{"formula": "Ni2 Pt1 Ru3", "sg": "Pmma", "xc": "DFT-HSE06", "density of states N(E) averaged over approximately EF ± 0.4 eV [states/eV per atom]": 0.908}
{"formula": "Al2 Ga2 In1 P3 Sb2", "sg": "C2", "xc": "DFT-r2SCAN", "hole eff. mass (directional harmonic avg.) [m_0]": 0.214, "E_mix (ref. In3Al2P3Sb2 and Ga3Al2P3Sb2, both Imm2) [meV per atom]": 3.607}
{"formula": "Hf1 Ir2 Sc1", "sg": "P4/mmm", "case": "(110) surface, 6.6 Å thick film", "xc": "optB88-vdW", "density of states N(E) averaged over approximately EF ± 0.2 eV [states/eV per atom]": 0.625}
{"formula": "Bi2 F12 Zn1", "sg": "P-1", "case": "nanosheet, 2 layers thick", "xc": "r2SCAN+D3(BJ)", "ionization potential [eV]": 10.92}
{"formula": "Pt2Cu", "case": "(0001) film, about 13 Å thick", "xc": "DFT (LDA)", "density of states N(E) averaged over approximately EF ± 0.2 eV [states/eV per atom]": 1.036}
{"formula": "Cu1 Gd1", "sg": "Pm-3m", "xc": "DFT-r2SCAN", "formation energy per atom [eV/atom]": -0.14}
{"formula": "Al5Sb3Se3", "sg": "Pmm2", "xc": "DFT-HSE06", "calculated largest eigenvalue gap in the neighborhood of the Fermi level [eV]": 1.498, "calculated energy gap between occupied and unoccupied states [eV]": 1.498}
{"formula": "Al1 V7", "sg": "Cmmm", "case": "neutral vanadium vacancy (Vac_V) (next to 2 Al and 6 V), 32-atom simulation cell", "xc": "DFT-r2SCAN", "mean outward relaxation of the nearest neighbours around the defect [Å]": -0.043, "largest host-atom relaxation distance [Å]": 0.088}
{"formula": "beta-SeO2", "sg": "Pmc21", "case": "H substituting for O (site 3 of 3), 1 in 16", "xc": "HSE06+D3(BJ)", "remark": "doubtful", "calculated largest eigenvalue gap in the neighborhood of the Fermi level [eV]": 1.597}
{"formula": "Nb2 Ru1", "sg": "P-3m1", "xc": "r2SCAN+SOC", "density of states N(E) averaged over approximately EF ± 0.2 eV [states/eV per atom]": 0.433}
{"formula": "Ag4 Sc1", "sg": "I4/m", "case": "(110) surface, 9.2 Å thick film", "xc": "DFT-HSE06", "calculated band gap Eg [eV]": 0.00}
{"formula": "Ge2 Ti1 V2", "sg": "P4/mbm", "xc": "DFT (LDA)", "density of states N(E) averaged over approximately EF ± 0.4 eV [states/eV per atom]": 0.633}